{"formula": "Pm-3m NiAl (110)/P-1 In4Sn3O12 (001) junction", "xc": "r2SCAN+rVV10", "shortest distance across the interface [angstrom]": 1.81, "interfacial dipole [eV]": -0.0207}
{"formula": "Fm-3m Co2MnSn(100) on Fm-3m CaSe(100)", "xc": "r2SCAN+rVV10", "remark": "this method failed a lab check: work of separation", "work of separation [J/m^2]": 1.23}